{"formula": "Ce-doped o-ZrO2 (Pca2₁) at 12.5% of the cation sites, with the dopants layered in successive adjacent cation planes perpendicular to a", "case": "zero stress, Zr28Ce4O64 supercell, single domain, axis 1 ∥ long axis, axis 3 ∥ P (fluorite reference)", "xc": "r2SCAN+rVV10", "remark": "not checked against measurements", "C44 [GPa]": 84, "C55 [GPa]": 82, "C66 [GPa]": 114}
{"formula": "cation-codoped polar orthorhombic HfO2 containing Ca (6.25% of cation sites) and Ta (12.5% of cation sites)", "case": "0 GPa, Hf26Ta4Ca2O64 quasirandom supercell, single configuration, single domain, 1-axis on the long axis, 3-axis on the polarization vector as defined from cubic fluorite", "xc": "HSE06 hybrid DFT", "remark": "not checked against measurements", "C44 [GPa]": 90, "C55 [GPa]": 76, "C66 [GPa]": 120}